We ran LAK on r2SCAN geometries on an O atom (bonded to 2 In, 1 Ga and 1 Zn; 3.04 Å from the defect) at interstitial H (charge -1; as H on metal; nearest metals In at 1.8 Å, In at 2.1 Å, Zn at 2.6 Å, Ga at 3.1 Å and In at 3.2 Å) in amorphous In-Ga-Zn oxide (In:Ga:Zn = 3:1:2) (remark: such values missed their lab check; a learned potential made the glass; usually not the lowest form at this charge) and found that its NQCC C_Q for ¹⁷O is 3.77 MHz.